First-principles data

At the r2SCAN level, UCa3O6 in R-3 shows a formation energy of -3.42 eV per atom. Experimentally, UCa3O6 (phase not stated) has a formation enthalpy of -3.4258 eV/atom (298.15 K, solution calorimetry). At the r²SCAN+rVV10 level, HgMgSe2 in P3m1 shows a formation energy of -0.83 eV per atom. At the r²SCAN+rVV10 level, YKGeS4 in P21 shows a formation energy of -1.47 eV per atom. According to r²SCAN+rVV10, ZnBa2P2 in Ibam has a formation energy of -1.11 eV per atom.